Computed values

Formula  System  Functional  Remark  Reaction energy from total electronic energies [eV]  Δ_rG at 200 °C, p_i = 1 bar for every gas [eV]  Δ_rG at 300 °C, p_i = 1 bar for every gas [eV]  Δ_rG at 400 °C, p_i = 1 bar for every gas [eV]
TiSi(s) formation via TiCl4(g) + 3 SiH3CH3(g) → TiSi(s) + 2 SiCl2(g) + 3 H2(g) + 3 CH4(g)  -  rev-vdW-DF2  this method missed its lab check, putting depositions too far uphill  1.91  -0.34  -0.80  -1.26
reaction Sc(Me-amd)Cp2(g) + 15/8 SiH2Cl2(g) → ScSi(s) + 5/2 CpH(g) + 7/8 SiHCl3(g) + 3/2 HCN(g) + 17/8 H2(g) + 1/4 N2(g) + 9/8 HCl(g)  Me-amd: N,N'-dimethylacetamidinate  r2SCAN+rVV10//rev-vdW-DF2  this method missed its lab check, putting depositions too far uphill  7.43  3.28  2.54  1.80
the reaction [Cu(Me-amd)]2(g) → 2 Cu(s) + 7/2 C(s) + 2 N2(g) + 9/2 CH4(g)  Me-amd: N,N'-dimethylacetamidinate  RPBE//rev-vdW-DF2  this method missed its lab check, putting depositions too far uphill  -4.33  -8.33  -9.06  -9.79
the reaction 2 Ni(EtCp)2(g) + 3 Al(CH3)3(g) → Ni2Al3(s) + 4 cyclo[C(CHCH3)CHCHCHCH](g) + 5/4 C2H4(g) + 13/2 CH4(g)  -  optB88-vdW//rev-vdW-DF2  this method missed its lab check, putting depositions too far uphill  -3.06  -6.79  -7.52  -8.23